Crystal & Symmetry & Theory & Result \\
\hline
BaV$_2$O$_2$F$_8$ & P$\bar{1}$, no. 2 & HSE06 & calculated minimum direct band gap 5.65 eV; calculated density 2.25 g/cc; energy relative to competing phases -39 meV atom⁻¹ \\
Mn$_{20}$Al$_3$C$_6$ & Fm$\bar{3}$m, no. 225 & r²SCAN & net magnetization 0.00 μB/atom \\